Calculated properties

Task: estimate the optB88-vdW result for beta′-Mg9Si5.
Answer: density of states within about 0.4 eV of the Fermi energy 0.086 states/eV per atom

Task: estimate the HSE06 result for a neutral ruthenium antisite on the gallium site (Ru_Ga) (next to 3 Ru and 6 Sc) in GaRuSc (#189) (27-atom supercell).
Answer: density of states within about 0.4 eV of the Fermi energy 0.356 states/eV per atom